First-principles data

With r2SCAN, we obtain for a (1 3 0) slab of orthorhombic Pt2PdSi (Cmcm) a work function Φ of 5.21 eV. With r2SCAN, we obtain for the (041) surface of Sr3Au3Al2 (Cmcm) a work function Φ of 2.59 eV. Calculations on a (2 0 1) slab of tetragonal TaFePd6 (P4/mmm) with r2SCAN yield a work function Φ of 4.93 eV. With r2SCAN+rVV10, we obtain for the (211) surface of CsCl-type CaPd (Pm-3m) a work function Φ of 2.89 eV. Calculations on a (1 1 0) slab of orthorhombic Sc2Co5B4 (Pbam) with r2SCAN yield a work function Φ of 4.06 eV. Calculations on a (2-1-16) slab of rhombohedral Zr4O (R-3) with PBEsol yield a work function Φ of 3.78 eV. Calculations on a (2 1 1) slab of tetragonal Ta2Ga (I4/mcm) with r2SCAN yield a work function Φ of 4.46 eV. With r2SCAN, we obtain for the (021) surface of ZrGaGe (Cmcm) a work function Φ of 4.07 eV. Calculations on a (1 1 1) slab of cubic MgPa3O8 (Pm-3m) with r2SCAN yield a work function Φ of 3.40 eV. With r2SCAN, we obtain for a (3 1 0) slab of tetragonal V4Zn5 (I4/mmm) a work function Φ of 3.66 eV. Calculations on the (20-1) surface of Mg2IrGe2 (C2/m) with r2SCAN yield a work function Φ of 3.59 eV. With r2SCAN, we obtain for the (01-12) surface of Ag7In6 (R-3m) a work function Φ of 4.25 eV. With r2SCAN+rVV10, we obtain for a (1 1 0) slab of tetragonal Ga2SbSe (P4/mmm) a work function Φ of 4.58 eV. With r2SCAN, we obtain for a (1 0 0) slab of B20 RhSn a work function Φ of 4.44 eV. With r2SCAN, we obtain for a (10-10) slab of rhombohedral Y3Pd4 (R-3) a work function Φ of 3.25 eV. Calculations on the (001) surface of Sc3Pt4Al7 (C2/m) with r2SCAN yield a work function Φ of 4.31 eV. With r2SCAN, we obtain for a (1 0 0) slab of monoclinic Ca2Pd6Sb (C2/m) a work function Φ of 3.84 eV. Calculations on a (1 0 1) slab of orthorhombic TiP2 (Pnma) with r2SCAN yield a work function Φ of 4.43 eV. Calculations on the (010) surface of ZrNb2C2 (Immm) with r2SCAN yield a work function Φ of 3.68 eV. With r2SCAN, we obtain for a (1 1 0) slab of orthorhombic SrLaAuSi3 (Fmmm) a work function Φ of 3.24 eV. With PBEsol, we obtain for a (01-15) slab of rhombohedral HfNi6Si4 (R-3m) (without spin polarization) a work function Φ of 4.84 eV. With r2SCAN, we obtain for a (01-13) slab of trigonal LaScCu2Si2 (P-3m1) a work function Φ of 3.32 eV. Calculations on the (11-23) surface of Zr3O (R-3c) with r2SCAN+rVV10 yield a work function Φ of 3.78 eV. Calculations on a (1 1 2) slab of orthorhombic NbRhGe (Pnma) with r2SCAN yield a work function Φ of 4.62 eV. With r2SCAN, we obtain for a (0 1 0) slab of monoclinic Cu2GaTe3 (Cc) a work function Φ of 5.29 eV. Calculations on a (2 1 0) slab of orthorhombic NbNiP (Pnma) (without spin polarization) with r2SCAN yield a work function Φ of 4.44 eV. Calculations on a (10-11) slab of rhombohedral Ca2RhZn6 (R-3m) with r2SCAN yield a work function Φ of 3.12 eV. Calculations on a (0 0 1) slab of orthorhombic LiIrO3 (Pmma) with r2SCAN yield a work function Φ of 4.28 eV. With r2SCAN, we obtain for a (0 0 1) slab of tetragonal NdScSi (I4/mmm) a work function Φ of 2.43 eV. Calculations on a (1 3 1) slab of orthorhombic ZrZn2Ge2 (Cmcm) with r2SCAN yield a work function Φ of 4.42 eV. With r2SCAN, we obtain for a (10-13) slab of hexagonal BaPtZn (P63/mmc) a work function Φ of 2.53 eV. With r2SCAN, we obtain for a (2 1 1) slab of C15 ScAl2 a work function Φ of 3.89 eV.